With HSE06@PBE, we obtain for In₂AlPAs₂ (Cm) (P = 4.5 GPa) a computed band gap E_g of 1.96 eV.
With r2SCAN+D4, we obtain for potassium tetrafluoroaluminate (KAlF₄) (I4̄m2) (+4.5% shear, axes [100] and [001]) a computed band gap E_g of 7.25 eV.